Simulation summary

zinc telluride (ZnTe), C_i diffusion, -2 charge state; RPA+ on r2SCAN's orbitals (remark: this method missed its lab check); E_mig for diffusion in three dimensions 1.02 eV